Relaxed structures from a DFT study of Fe on Ga's site in Ga3AlP4 (P-43m)

They can include metastable forms and reference structures, such as a clean host or a free molecule. Learned potentials proposed many of the starting structures, and made any amorphous part.

A periodic cell (Al6FeGa17P24, charge -1, atomic moments summing to 3.5 μB), relaxed in r2SCAN with forces of up to 0.14 eV/Å left:
48
Lattice="-5.4595 -5.4595 5.4595 -5.4595 5.4595 5.4595 -5.4595 0 -10.9189" pbc="T T T"
Ga -8.178 0.001 -8.162
P -6.809 1.386 -6.85
P -9.557 -1.37 -6.815
P -9.556 4.099 -6.817
Al -5.472 0.018 -5.477
Ga -8.18 2.707 -5.471
Al -10.902 -5.442 -5.441
Ga -8.195 -2.752 -5.448
Al -10.927 -0.019 -5.434
P -9.567 -4.071 -4.067
P -12.269 -1.387 -4.067
P -6.818 -1.361 -4.102
P -9.551 1.363 -4.09
Fe -10.918 -2.729 -2.728
Ga -5.464 -2.73 -2.733
Ga -8.193 -0.011 -2.716
Ga -2.729 0.001 -2.729
Ga -10.917 2.725 -2.729
P -6.826 -4.096 -1.365
P -9.565 -1.386 -1.392
P -4.097 -1.363 -1.361
P -12.282 1.363 -1.368
P -6.817 1.371 -1.366
P -9.55 4.096 -1.364
Ga -8.195 -2.705 -0.014
Al -10.907 -0.019 -0.024
Al -5.457 0.009 0.007
Ga -8.19 2.728 -0.001
P -9.544 -4.094 1.358
P -12.278 -1.371 1.357
P -6.818 -1.362 1.371
P -1.363 -1.365 1.364
P -9.557 1.361 1.362
P -4.087 1.364 1.367
P -6.82 4.096 1.363
Ga -10.913 -2.731 2.72
Ga -5.46 -2.732 2.739
Ga -13.655 0.003 2.702
Ga -8.187 0.004 2.729
Ga -5.451 2.73 2.733
P -6.828 -4.095 4.101
P -9.555 -1.362 4.089
P -6.816 1.36 4.098
Ga -8.177 -2.705 5.473
Al -10.918 0.007 5.455
Ga -8.185 2.728 5.459
P -9.557 1.371 6.824
Ga -8.181 -0.011 8.173

A periodic cell (Al6FeGa17P24, charge +1), relaxed in r2SCAN with forces of up to 0.13 eV/Å left:
48
Lattice="-5.4595 -5.4595 5.4595 -5.4595 5.4595 5.4595 -5.4595 0 -10.9189" pbc="T T T"
Al -5.493 0.034 -10.883
P -6.746 1.471 -6.908
P -9.547 -1.345 -6.828
Al -5.432 0.033 -5.473
Ga -8.18 2.767 -5.452
Ga -8.203 -2.693 -5.446
Al -10.894 -0.012 -5.435
P -6.816 -1.344 -4.109
P -9.544 1.373 -4.095
P -9.647 -3.983 -3.979
P -12.188 -1.458 -3.98
Ga -8.194 -0.007 -2.753
Fe -10.925 -2.721 -2.712
Ga -13.642 -0.008 -2.685
Ga -2.733 -0.008 -2.722
Ga -10.921 2.739 -2.719
Ga -5.465 2.728 -2.704
P -9.653 -1.458 -1.456
P -4.096 -1.371 -1.358
P -6.844 1.346 -1.357
P -15.027 -1.341 -1.327
P -12.297 1.376 -1.34
P -9.554 4.091 -1.348
Ga -8.196 -2.754 -0.006
Al -10.948 -0.012 -0.003
Al -5.463 -0.005 0.004
Ga -8.186 2.718 0.015
P -9.556 -4.083 1.38
P -6.837 -1.37 1.355
P -1.369 -1.369 1.37
P -12.297 -1.344 1.392
P -9.55 1.338 1.357
P -4.109 1.372 1.38
P -6.826 4.089 1.378
Ga -5.453 -2.736 2.723
Ga -8.188 -0.015 2.737
Ga -2.711 0.022 2.708
Ga -10.91 2.727 2.718
Ga -13.671 0.022 2.771
Ga -5.471 2.731 2.761
P -6.826 -4.085 4.097
P -9.539 -1.368 4.124
P -6.826 1.338 4.121
P -12.27 1.368 4.101
Ga -8.179 -2.753 5.485
Al -10.915 -0.006 5.477
Ga -8.193 2.718 5.46
P -9.533 1.345 6.835

A periodic cell (Al6FeGa17P24, charge +1, atomic moments summing to 2 μB), relaxed in r2SCAN:
48
Lattice="-5.4595 -5.4595 5.4595 -5.4595 5.4595 5.4595 -5.4595 0 -10.9189" pbc="T T T"
P -6.825 -1.339 -9.54
P -6.857 1.489 -6.857
P -9.546 -1.367 -6.822
P -9.579 4.12 -6.782
Ga -8.138 -2.715 -5.5
Al -5.431 0.058 -5.5
Al -10.935 -5.404 -5.418
Al -10.896 -0.038 -5.425
Ga -8.232 2.752 -5.421
P -9.507 -3.983 -4.058
P -6.8 -1.338 -4.141
P -9.568 1.361 -4.082
P -12.249 -1.448 -3.984
Ga -8.185 -0.019 -2.768
Fe -10.916 -2.808 -2.739
Ga -13.657 -0.011 -2.694
Ga -2.724 0 -2.727
Ga -10.915 2.748 -2.732
Ga -5.456 2.717 -2.721
P -9.604 -1.454 -1.462
P -4.084 -1.372 -1.372
P -6.845 1.347 -1.377
P -12.262 1.363 -1.383
P -9.547 4.12 -1.379
Ga -8.178 -2.758 -0.018
Al -10.941 -0.037 -0.032
Al -5.466 -0.008 -0.014
Ga -8.191 2.728 -0.01
P -6.837 -1.366 1.347
P -9.547 1.335 1.333
P -9.544 -4.083 1.363
P -12.283 -1.369 1.37
P -4.12 1.362 1.368
P -6.829 4.085 1.374
Ga -5.461 -2.735 2.72
Ga -13.62 0.015 2.738
Ga -8.189 -0.011 2.73
Ga -2.744 0.022 2.72
Ga -10.901 2.733 2.699
Ga -5.47 2.729 2.758
P -6.824 -4.078 4.105
P -9.544 -1.367 4.11
P -6.826 1.334 4.127
P -12.253 1.366 4.09
Ga -8.199 -2.753 5.476
Al -10.911 -0.006 5.475
Ga -8.184 2.728 5.469
P -9.536 1.355 6.838

A periodic cell (Al6FeGa17P24, charge +1, atomic moments summing to 3.5 μB), relaxed in r2SCAN with forces of up to 0.21 eV/Å left:
48
Lattice="-5.4595 -5.4595 5.4595 -5.4595 5.4595 5.4595 -5.4595 0 -10.9189" pbc="T T T"
P -6.82 -1.354 -9.55
P -9.523 -1.353 -6.836
P -6.818 1.465 -6.837
Ga -8.141 -2.71 -5.498
Al -10.901 -0.035 -5.451
Al -5.418 0.044 -5.475
Ga -8.232 2.756 -5.422
P -9.559 -4 -4.077
P -12.28 -1.453 -4.075
P -6.796 -1.349 -4.126
P -9.567 1.347 -4.083
Ga -8.183 -0.029 -2.758
Fe -10.917 -2.731 -2.728
Ga -13.654 -0.026 -2.706
Ga -2.727 -0.016 -2.73
Ga -10.918 2.738 -2.729
Ga -5.476 2.723 -2.724
P -9.565 -1.45 -1.371
P -4.087 -1.37 -1.359
P -12.269 1.347 -1.376
P -6.845 1.344 -1.37
P -9.55 4.106 -1.373
Ga -8.15 -2.752 0.036
Al -10.935 -0.032 -0.003
Al -5.465 -0.006 -0.005
Ga -8.19 2.725 -0.004
P -9.547 1.342 1.345
P -9.544 -4.083 1.384
P -12.307 -1.355 1.382
P -6.813 -1.362 1.372
P -4.117 1.377 1.357
P -6.825 4.086 1.362
Ga -5.437 -2.73 2.722
Ga -8.189 -0.009 2.731
Ga -2.725 0.036 2.693
Ga -10.893 2.731 2.714
Ga -5.478 2.726 2.745
Ga -13.642 0.038 2.76
P -6.826 -4.081 4.075
P -9.565 -1.364 4.089
P -6.825 1.338 4.116
P -12.255 1.38 4.101
P -4.124 4.11 4.122
Ga -8.221 -2.753 5.421
Al -5.49 -5.415 5.472
Al -10.912 -0.005 5.466
Ga -8.184 2.724 5.462
P -9.532 1.348 6.83

A periodic cell (Al6FeGa17P24, charge +3, atomic moments summing to 2.1 μB), relaxed in r2SCAN with forces of up to 0.12 eV/Å left:
48
Lattice="-5.4595 -5.4595 5.4595 -5.4595 5.4595 5.4595 -5.4595 0 -10.9189" pbc="T T T"
P -6.772 1.447 -6.907
Ga -8.164 -2.655 -5.488
Al -10.879 0.007 -5.465
Al -5.392 0.022 -5.47
Ga -8.205 2.797 -5.439
P -6.805 -1.341 -4.116
P -9.541 1.369 -4.106
P -9.616 -3.998 -4
P -12.229 -1.445 -4.02
Ga -8.154 0.024 -2.788
Fe -10.922 -2.717 -2.721
Ga -13.678 0.024 -2.672
Ga -2.728 -0.017 -2.733
Ga -10.916 2.734 -2.731
Ga -5.463 2.721 -2.707
P -9.603 -1.444 -1.434
P -4.082 -1.373 -1.368
P -6.838 1.345 -1.36
P -12.292 1.374 -1.352
P -9.552 4.085 -1.366
P -15.03 -1.339 -1.338
Ga -8.146 -2.795 0.023
Al -10.958 0.006 0.005
Al -5.46 -0.022 -0.012
Al -0.066 0.022 0.011
Ga -8.179 2.714 0.008
P -9.536 1.335 1.347
P -9.552 -4.077 1.381
P -12.285 -1.351 1.38
P -6.833 -1.365 1.353
P -4.123 1.371 1.374
P -6.827 4.084 1.369
Ga -5.452 -2.739 2.705
Ga -8.187 -0.02 2.73
Ga -2.743 -0.01 2.659
Ga -10.887 2.73 2.703
Ga -13.628 -0.01 2.803
Ga -5.481 2.73 2.752
P -6.823 -4.077 4.079
P -9.543 -1.366 4.104
P -4.096 -1.352 4.084
P -6.831 1.338 4.11
P -12.246 1.374 4.083
Ga -8.226 -2.792 5.434
Ga -8.194 2.711 5.448
Al -10.915 -0.022 5.471
P -9.538 1.345 6.818
P -6.825 4.083 6.826

A periodic cell (Al6FeGa17P24, charge -3, atomic moments summing to 2.3 μB), relaxed in r2SCAN:
48
Lattice="-5.4595 -5.4595 5.4595 -5.4595 5.4595 5.4595 -5.4595 0 -10.9189" pbc="T T T"
P -6.825 -1.354 -9.541
Ga -8.173 0.014 -8.124
P -6.782 1.399 -6.865
P -9.555 -1.379 -6.792
P -9.555 4.093 -6.814
Al -5.487 0.02 -5.488
Ga -8.171 2.67 -5.493
Al -10.886 -5.438 -5.429
Ga -8.204 -2.79 -5.427
Al -10.952 -0.035 -5.42
P -9.595 -4.058 -4.051
P -6.82 -1.366 -4.105
P -9.555 1.347 -4.089
P -12.247 -1.411 -4.048
Fe -10.919 -2.732 -2.726
Ga -5.467 -2.728 -2.734
Ga -8.207 -0.036 -2.698
Ga -2.728 0.008 -2.73
Ga -10.917 2.708 -2.73
P -6.832 -4.095 -1.371
P -9.585 -1.412 -1.409
P -4.104 -1.352 -1.357
P -12.279 1.348 -1.371
P -6.811 1.377 -1.374
P -9.549 4.104 -1.378
Ga -8.204 -2.682 -0.033
Al -10.883 -0.034 -0.04
Al -5.459 0.017 0.016
Ga -8.187 2.741 -0.011
P -9.544 -4.094 1.349
P -12.278 -1.38 1.335
P -6.818 -1.356 1.377
P -9.56 1.369 1.355
P -4.079 1.364 1.37
P -6.812 4.107 1.36
Ga -10.91 -2.722 2.708
Ga -13.66 0.016 2.665
Ga -8.186 0.018 2.73
Ga -5.446 2.732 2.732
Ga -5.462 -2.721 2.752
P -6.83 -4.094 4.109
P -9.557 -1.353 4.084
P -6.814 1.372 4.104
Al -10.917 0.016 5.448
Ga -8.168 -2.678 5.49
Ga -8.187 2.743 5.47
P -9.564 1.376 6.832
Ga -8.168 -0.036 8.154

A periodic cell (Al6FeGa17P24, charge -2, atomic moments summing to 2.6 μB), relaxed in r2SCAN with forces of up to 0.20 eV/Å left:
48
Lattice="-5.4595 -5.4595 5.4595 -5.4595 5.4595 5.4595 -5.4595 0 -10.9189" pbc="T T T"
P -6.82 -1.359 -9.551
Ga -8.161 0.017 -8.136
P -6.766 1.407 -6.871
P -9.553 -1.37 -6.811
Al -5.497 0.017 -5.479
Ga -8.159 2.682 -5.489
Ga -8.215 -2.779 -5.431
Al -10.939 -0.025 -5.427
P -6.828 -1.369 -4.096
P -9.549 1.361 -4.092
P -9.607 -4.051 -4.047
P -12.223 -1.412 -4.049
Fe -10.917 -2.731 -2.729
Ga -5.472 -2.729 -2.73
Ga -8.221 -0.036 -2.697
Ga -2.729 0.013 -2.729
Ga -10.916 2.719 -2.729
P -6.834 -4.095 -1.365
P -15.006 -1.367 -1.362
P -9.612 -1.411 -1.411
P -4.097 -1.359 -1.361
P -12.283 1.36 -1.369
P -6.82 1.368 -1.369
P -9.554 4.102 -1.366
Ga -8.217 -2.684 -0.035
Al -16.338 0.017 0.023
Al -10.895 -0.024 -0.032
Al -5.456 0.016 0.011
Ga -8.192 2.733 -0.007
P -9.547 -4.095 1.352
P -12.28 -1.37 1.353
P -6.82 -1.363 1.368
P -9.558 1.367 1.364
P -4.079 1.364 1.368
P -6.819 4.1 1.363
Ga -10.916 -2.728 2.715
Ga -5.457 -2.728 2.744
Ga -13.672 0.018 2.677
Ga -8.186 0.008 2.73
Ga -5.443 2.732 2.73
P -6.826 -4.095 4.107
P -9.554 -1.362 4.092
P -6.815 1.368 4.096
Ga -8.156 -2.685 5.492
Al -10.919 0.015 5.451
Ga -8.182 2.734 5.466
P -9.553 1.369 6.828
Ga -8.154 -0.035 8.154

A periodic cell (Al6FeGa17P24, atomic moments summing to 4.2 μB), relaxed in r2SCAN:
48
Lattice="-5.4595 -5.4595 5.4595 -5.4595 5.4595 5.4595 -5.4595 0 -10.9189" pbc="T T T"
P -6.81 1.38 -6.843
P -9.557 4.098 -6.819
Al -10.92 -5.451 -5.452
Ga -8.187 -2.73 -5.461
Al -10.915 -0.002 -5.454
Al -5.455 0.008 -5.465
Ga -8.188 2.73 -5.459
P -9.567 -4.077 -4.073
P -12.269 -1.378 -4.082
P -6.819 -1.363 -4.099
P -9.55 1.364 -4.093
Fe -10.918 -2.726 -2.727
Ga -13.649 -0.003 -2.727
Ga -8.185 -0.003 -2.734
Ga -2.727 -0.003 -2.73
Ga -10.917 2.73 -2.729
Ga -5.456 2.728 -2.73
P -9.564 -1.377 -1.376
P -4.093 -1.365 -1.363
P -12.284 1.365 -1.365
P -6.822 1.364 -1.365
P -9.551 4.093 -1.361
Ga -8.186 -2.731 0
Al -10.918 -0.001 -0.004
Al -5.456 0.003 -0.001
Ga -8.186 2.725 0.001
P -9.55 -4.094 1.367
P -12.28 -1.364 1.365
P -6.82 -1.361 1.362
P -9.55 1.361 1.365
P -4.094 1.367 1.365
P -6.822 4.094 1.364
Ga -5.458 -2.732 2.729
Ga -13.647 -0.002 2.733
Ga -8.187 -0.004 2.73
Ga -2.727 -0.002 2.726
Ga -10.915 2.729 2.727
Ga -5.459 2.729 2.732
P -6.823 -4.094 4.093
P -9.555 -1.36 4.097
P -4.095 -1.365 4.096
P -12.279 1.367 4.094
P -6.822 1.361 4.095
Ga -8.188 -2.731 5.458
Al -10.919 0.003 5.462
Ga -8.187 2.725 5.457
P -9.551 1.365 6.824
P -6.823 4.091 6.822

A periodic cell (Al6FeGa17P24, charge +2, atomic moments summing to 1.1 μB), relaxed in r2SCAN with forces of up to 0.16 eV/Å left:
48
Lattice="-5.4595 -5.4595 5.4595 -5.4595 5.4595 5.4595 -5.4595 0 -10.9189" pbc="T T T"
P -6.745 1.456 -6.918
P -9.57 4.117 -6.787
Ga -8.19 -2.673 -5.464
Al -10.889 -0.007 -5.451
Al -5.417 0.025 -5.464
Ga -8.189 2.787 -5.437
P -6.816 -1.347 -4.106
P -9.545 1.366 -4.1
P -4.099 1.374 -4.071
P -12.286 4.088 -4.09
P -9.652 -3.99 -3.966
P -12.195 -1.449 -3.972
Ga -8.174 0.009 -2.763
Fe -10.928 -2.717 -2.709
Ga -13.662 0.007 -2.674
Ga -2.732 -0.012 -2.721
Ga -10.919 2.74 -2.721
Ga -5.46 2.727 -2.697
P -9.645 -1.448 -1.463
P -4.093 -1.371 -1.36
P -6.84 1.35 -1.355
P -12.294 1.371 -1.338
P -9.555 4.088 -1.349
Ga -8.181 -2.775 0.014
Al -10.952 -0.006 0.012
Al -5.459 -0.005 -0.002
Al -0.048 0.029 0.027
Ga -8.18 2.718 0.018
P -6.837 -1.36 1.35
P -12.29 -1.345 1.4
P -9.541 1.339 1.357
P -4.114 1.377 1.385
P -6.827 4.089 1.38
Ga -5.458 -2.738 2.712
Ga -8.188 -0.017 2.738
Ga -2.724 0.008 2.689
Ga -10.9 2.726 2.714
Ga -13.659 0.012 2.792
Ga -5.481 2.731 2.764
P -6.822 -4.084 4.09
P -9.542 -1.358 4.127
P -4.095 -1.351 4.085
P -6.833 1.338 4.122
P -12.266 1.375 4.096
Ga -8.197 -2.774 5.463
Al -10.921 -0.005 5.482
Ga -8.198 2.717 5.457
P -9.536 1.348 6.832

A periodic cell (Al6FeGa17P24, charge +2, atomic moments summing to 2.9 μB), relaxed in r2SCAN with forces of up to 0.10 eV/Å left:
48
Lattice="-5.4595 -5.4595 5.4595 -5.4595 5.4595 5.4595 -5.4595 0 -10.9189" pbc="T T T"
P -6.827 -1.351 -9.538
P -6.849 1.475 -6.852
P -9.552 -1.362 -6.811
P -9.582 4.125 -6.785
Ga -8.143 -2.695 -5.486
Al -5.424 0.044 -5.481
Al -10.95 -5.418 -5.418
Al -10.898 -0.02 -5.434
Ga -8.236 2.772 -5.415
P -6.804 -1.334 -4.117
P -9.571 1.367 -4.08
P -9.535 -3.991 -4.037
P -12.275 -1.425 -4.002
Ga -8.164 0.016 -2.772
Fe -10.919 -2.754 -2.719
Ga -13.678 0.017 -2.674
Ga -2.728 -0.014 -2.721
Ga -10.921 2.748 -2.719
Ga -5.458 2.723 -2.71
P -9.58 -1.421 -1.417
P -4.085 -1.376 -1.36
P -12.272 1.369 -1.36
P -6.833 1.35 -1.359
P -9.553 4.109 -1.361
Ga -8.156 -2.786 0.021
Al -10.948 -0.016 0
Al -5.458 -0.011 -0.003
Ga -8.19 2.72 0.002
P -9.553 -4.086 1.381
P -12.287 -1.362 1.382
P -6.834 -1.36 1.357
P -9.542 1.34 1.355
P -4.126 1.367 1.387
P -6.832 4.082 1.379
Ga -5.463 -2.732 2.728
Ga -8.192 -0.019 2.74
Ga -2.75 0.001 2.703
Ga -10.898 2.736 2.712
Ga -13.625 -0.001 2.773
Ga -5.482 2.735 2.766
P -6.822 -4.084 4.102
P -9.55 -1.364 4.121
P -6.837 1.338 4.128
P -12.254 1.369 4.092
Ga -8.224 -2.786 5.458
Al -10.922 -0.009 5.482
Ga -8.193 2.72 5.474
P -9.552 1.356 6.841

A periodic cell (Al12FeGa35P48, charge -1, atomic moments summing to 3.5 μB), relaxed in r2SCAN:
96
Lattice="5.4595 10.9189 5.4595 5.4595 5.4595 -10.9189 -5.4595 10.9189 -5.4595" pbc="T T T"
P 1.363 17.764 -14.994
Ga 2.731 10.922 -13.644
Ga 0.001 13.656 -13.647
Ga 2.724 21.827 -13.625
P 4.101 12.281 -12.275
P 1.364 15.026 -12.288
P 4.096 17.743 -12.28
Ga 2.741 8.218 -10.902
Al 0.003 10.919 -10.918
Al 5.439 10.892 -10.895
Ga 2.722 13.651 -10.926
Al -0.025 16.396 -10.942
Ga 2.722 19.134 -10.933
Al 5.459 21.838 -10.915
P 1.359 12.291 -9.558
P 6.821 12.277 -9.555
P -1.365 15.017 -9.554
P 4.091 15.015 -9.556
P 1.36 17.747 -9.569
P 6.819 17.74 -9.554
P 4.105 9.534 -9.525
P 4.099 20.476 -9.549
Ga 2.734 5.472 -8.163
Ga 0.006 8.186 -8.19
Fe 5.461 8.18 -8.187
Ga -2.725 10.922 -8.186
Ga 2.736 10.909 -8.211
Ga -0.003 13.646 -8.196
Ga 5.458 13.643 -8.19
Ga 2.721 16.385 -8.197
Ga 5.461 19.113 -8.187
Ga 2.729 21.842 -8.191
P 6.817 9.534 -6.851
P 4.098 6.844 -6.843
P 1.367 9.555 -6.826
P -1.353 12.284 -6.826
P 4.097 12.277 -6.825
P 1.363 15.014 -6.83
P 6.825 15.014 -6.827
P 4.098 17.739 -6.827
P 9.558 17.744 -6.81
P 1.363 20.472 -6.827
P 6.82 20.476 -6.828
P 4.097 23.203 -6.822
Ga 2.729 2.731 -5.457
Al 0 5.454 -5.452
Ga -2.726 8.191 -5.458
Ga 2.734 8.163 -5.47
Al 0.004 10.909 -5.464
Al 5.479 10.892 -5.483
Ga 2.732 13.642 -5.467
Ga 8.197 13.654 -5.452
Al -0.003 16.369 -5.458
Al 5.465 16.378 -5.456
Ga 2.732 19.105 -5.462
Al -5.434 10.938 -5.433
Ga -2.735 13.623 -5.448
P 1.358 6.82 -4.088
P -1.354 9.548 -4.095
P 4.093 9.553 -4.103
P 1.364 12.282 -4.099
P 6.818 12.282 -4.104
P -1.366 15.015 -4.096
P 4.093 15.012 -4.098
P 9.554 15.026 -4.09
P 1.361 17.744 -4.1
P 6.824 17.744 -4.1
P 4.094 20.473 -4.097
Ga -2.733 10.93 -2.754
Ga -0.001 2.726 -2.72
Ga 2.724 5.452 -2.725
Ga -0.002 8.18 -2.729
Ga 5.456 8.184 -2.737
Ga 2.731 10.91 -2.734
Ga -0.003 13.645 -2.73
Ga 5.461 13.643 -2.731
Ga 2.73 16.379 -2.732
Ga 0.004 19.11 -2.723
P 1.363 4.092 -1.357
P 4.096 6.822 -1.362
P 1.363 9.551 -1.365
P 4.094 12.28 -1.366
P 1.365 15.016 -1.365
P 6.813 15.008 -1.364
P 4.097 17.74 -1.363
P -1.356 17.75 -1.363
P 1.366 20.479 -1.365
Ga 2.725 8.182 0.005
Al -0.004 10.917 -0.004
Al 5.459 10.915 0
Ga 2.727 13.643 0.001
P 4.095 9.555 1.365
P 6.82 12.282 1.363
P 4.09 15.01 1.366
P 1.364 17.745 1.364
Ga 2.737 10.926 2.738

A periodic cell (Al12FeGa35P48, charge +1, atomic moments summing to 3.6 μB), relaxed in r2SCAN:
96
Lattice="5.4595 10.9189 5.4595 5.4595 5.4595 -10.9189 -5.4595 10.9189 -5.4595" pbc="T T T"
P 1.35 17.76 -14.996
Ga 0 13.652 -13.649
Ga 2.73 16.386 -13.645
P 1.367 15.013 -12.286
P 4.09 23.203 -12.281
Al 5.452 5.471 -10.915
Ga 2.731 8.202 -10.92
Al -0.002 10.922 -10.915
Al 5.464 10.921 -10.91
Ga 2.735 13.656 -10.918
Al 0.007 16.389 -10.925
Ga 2.731 19.116 -10.919
P 1.367 12.285 -9.555
P 6.822 12.289 -9.553
P -1.366 15.02 -9.557
P 4.095 15.02 -9.554
P 1.364 17.747 -9.556
P 4.094 20.478 -9.555
P 4.114 9.532 -9.527
Ga -0.001 8.196 -8.19
Fe 5.46 8.188 -8.189
Ga 2.732 10.931 -8.184
Ga 0.002 13.662 -8.188
Ga 5.46 13.659 -8.188
Ga 2.73 16.386 -8.189
Ga 5.461 19.115 -8.188
Ga 2.728 21.841 -8.19
P 6.808 9.533 -6.85
P 4.107 6.839 -6.844
P 1.361 9.563 -6.827
P -1.372 12.285 -6.826
P 4.098 12.288 -6.826
P 1.363 15.021 -6.823
P 6.824 15.021 -6.826
P 4.097 17.747 -6.827
P 1.36 20.476 -6.826
P 6.825 20.484 -6.825
P 4.097 23.201 -6.826
Ga 2.736 2.736 -5.466
Ga -2.736 8.196 -5.457
Ga 2.731 8.214 -5.462
Al -0.003 10.932 -5.454
Al 5.461 10.918 -5.47
Ga -2.73 13.672 -5.46
Ga 2.73 13.657 -5.46
Ga 8.186 13.654 -5.461
Al 0.002 16.391 -5.457
Al 5.46 16.386 -5.461
Ga 2.73 19.114 -5.464
P 1.365 6.826 -4.102
P -1.364 9.555 -4.095
P 4.096 9.56 -4.094
P 1.366 12.291 -4.097
P 6.823 12.28 -4.104
P -1.363 15.019 -4.094
P 4.093 15.02 -4.097
P 9.551 15.014 -4.096
P 1.365 17.754 -4.093
P 6.823 17.752 -4.098
P 4.089 20.477 -4.092
Ga -0.002 2.736 -2.733
Ga -2.727 5.465 -2.733
Ga 2.735 5.472 -2.732
Ga 0.004 8.2 -2.726
Ga 5.46 8.193 -2.732
Ga 2.733 10.934 -2.729
Ga -0.001 13.653 -2.728
Ga 5.46 13.652 -2.741
Ga 2.729 16.387 -2.73
Ga 8.188 16.386 -2.74
Ga -0.009 19.115 -2.73
Ga 2.721 21.845 -2.732
P 1.361 4.101 -1.37
P -1.36 6.818 -1.361
P 4.094 6.83 -1.363
P 1.369 9.562 -1.368
P -1.363 12.285 -1.365
P 4.099 12.293 -1.364
P 1.365 15.017 -1.37
P 6.825 15.015 -1.371
P 4.092 17.753 -1.367
P 1.359 20.478 -1.364
Ga 2.73 8.197 -0.001
Al 0.003 10.925 0.002
Al 5.462 10.926 -0.002
Ga 2.729 13.656 -0.001
Al 0 16.379 -0.002
Al 5.459 16.386 -0.011
P 4.092 9.561 1.361
P 1.365 12.289 1.364
P 6.823 12.294 1.36
P 4.098 15.02 1.359
P 1.362 17.744 1.363
Ga 2.729 5.469 2.725
Ga 2.73 10.927 2.729
P 4.093 12.291 4.094

A periodic cell (Al12FeGa35P48, charge -2, atomic moments summing to 2.7 μB), relaxed in r2SCAN:
96
Lattice="5.4595 10.9189 5.4595 5.4595 5.4595 -10.9189 -5.4595 10.9189 -5.4595" pbc="T T T"
P 1.316 17.784 -14.972
Ga 2.73 10.919 -13.64
Ga 0.001 13.66 -13.648
P 1.363 15.029 -12.289
P 4.082 17.74 -12.284
Ga 2.697 19.149 -10.954
Ga 2.763 8.228 -10.884
Al 0.008 10.915 -10.918
Al 5.426 10.879 -10.892
Ga 2.716 13.648 -10.933
Al -0.042 16.397 -10.949
Al 5.444 16.376 -10.931
Al 5.453 21.837 -10.916
P 1.363 12.285 -9.556
P 6.818 12.268 -9.555
P 4.088 15.009 -9.557
P 1.358 17.742 -9.575
P 6.813 17.733 -9.556
P 4.093 20.471 -9.554
P 4.142 9.509 -9.51
P -1.365 15.011 -9.549
Ga 0.018 8.179 -8.19
Fe 5.459 8.181 -8.19
Ga -2.72 10.917 -8.184
Ga 2.758 10.882 -8.231
Ga -0.003 13.637 -8.196
Ga 5.457 13.634 -8.19
Ga 2.718 16.384 -8.202
Ga 8.198 16.385 -8.177
Ga 5.459 19.115 -8.189
Ga 2.73 21.841 -8.195
Ga 2.763 5.485 -8.136
Ga 8.161 10.885 -8.147
P 4.146 6.864 -6.865
P 6.775 9.51 -6.872
P 1.378 9.545 -6.827
P -1.349 12.278 -6.824
P 4.097 12.268 -6.826
P 1.364 15.009 -6.83
P 6.825 15.01 -6.826
P 4.101 17.733 -6.827
P 9.559 17.736 -6.805
P 1.362 20.468 -6.829
P 6.822 20.469 -6.826
P 4.098 23.199 -6.823
Ga 2.73 2.73 -5.457
Ga 2.758 8.133 -5.491
Ga -2.726 8.189 -5.459
Al 0.009 10.896 -5.473
Al 5.493 10.88 -5.489
Ga 2.735 13.633 -5.471
Al -0.011 16.356 -5.456
Ga 2.733 19.1 -5.464
Al 0.002 5.451 -5.448
Al -5.417 10.939 -5.426
Ga -2.758 13.594 -5.43
Ga 8.202 13.654 -5.446
Al 5.474 16.378 -5.449
P 1.359 6.819 -4.087
P -1.356 9.549 -4.097
P 4.093 9.547 -4.108
P 1.362 12.277 -4.1
P 6.816 12.283 -4.103
P -1.378 15.008 -4.095
P 4.094 15.008 -4.098
P 9.555 15.028 -4.09
P 1.356 17.738 -4.104
P 6.838 17.736 -4.095
P 4.097 20.466 -4.098
Ga -2.759 10.946 -2.78
Ga -0.001 2.72 -2.712
Ga 2.717 5.444 -2.722
Ga -0.007 8.176 -2.733
Ga 5.455 8.178 -2.744
Ga 2.733 10.902 -2.74
Ga -0.015 13.639 -2.733
Ga 5.465 13.642 -2.727
Ga 2.73 16.375 -2.733
Ga 0.002 19.104 -2.723
P 1.365 4.085 -1.353
P -1.359 6.822 -1.359
P 4.095 6.817 -1.362
P 1.359 9.549 -1.366
P 4.091 12.276 -1.367
P 1.36 15.012 -1.368
P 6.813 15.008 -1.361
P -1.363 17.746 -1.365
P 4.098 17.736 -1.363
P 1.366 20.471 -1.372
Ga 2.719 8.174 0.006
Al 5.459 10.911 0
Ga 2.724 13.64 0.002
P 4.091 9.55 1.364
P 6.821 12.278 1.363
P 4.09 15.005 1.367
P 1.363 17.741 1.364
